* hexagonal La2O3 [P-3m1], (01-12) surface: r2SCAN surface energy 0.9 J/m2
* tri-α-PbO2-type zinc tantalate(1 3 0) slab: r2SCAN surface energy 1.2 J/m2
* rhombohedral WMo6(11-20) slab [R-3m]: r2SCAN+D4 surface energy 3.4 J/m2
* cubic Mn4B6O13(1 1 0) slab [I-43m], alternative slab cut: r2SCAN+U (remark: may be polar) surface energy 1.4 J/m2
* Na2InAlSn4 [Cc], (112) surface: r2SCAN+rVV10 (remark: may be polar) surface energy 0.7 J/m2
* wurtzite cadmium(II) selenide(11-20) slab [P6_3mc]: r2SCAN+rVV10 surface energy 0.4 J/m2
* rhombohedral LiPd2Be15(10-11) slab [R-3m]: r2SCAN surface energy 2.1 J/m2
* monoclinic Ca3HfSi2O9(0 1 2) slab [P2_1/c]: r2SCAN surface energy 1.3 J/m2
* cubic LaAcAl2O6(1 1 0) slab [Fm-3m]: r2SCAN (remark: may be polar) surface energy 4.4 J/m2
* monoclinic titanium diphosphate(1 1 1) slab [Pc]: r2SCAN+rVV10 (remark: may be polar) surface energy 1.0 J/m2
* monoclinic AlSi2ON3(0 0 1) slab [P2_1/m]: r2SCAN surface energy 1.4 J/m2
* tetragonal TlAuGeTe3(1 1 0) slab [I422]: r2SCAN surface energy 0.1 J/m2